Pb$_5$Se$_3$Te$_2$ [No. 71] by r2SCAN => calculated minimum direct energy gap 0.687 eV
SnTeS$_4$ [No. 12] by rVV10 => calculated minimum direct energy gap 1.157 eV